DFT results

According to HISS, V_O near the nitrided SiO₂/polar-face 4H-SiC interface (2.3 Å into the amorphous SiO2 from interface 1, the Si face, (0001), of 4H-SiC against nitrided SiO2, total charge 0, reaction: among the atoms of Si-Si + HF, a step that breaks Si-Si and F-H and forms Si-H, Si-H and Si-F) (remark: one path at one site in one model; a more direct path may be much lower; not checked against measurements) has an energy of the transition state relative to the neutral site alone and HF in the gas of 1.80 eV.
At the RPBE level, an O vacancy near the interface of Si4O5N2 on Si(001) (4.7 Å into the amorphous Si4O5N2 from interface 1, total charge 0, reaction: among the atoms of Si-Si + HF, a step that breaks F-H and forms Si-H and Si-F) (remark: one path at one site in one model; a more direct path may be much lower; may include a change elsewhere in the stack; no saddle lies above both ends; not checked against measurements) shows an energy of the transition state relative to the neutral site alone and HF in the gas of 0.82 eV.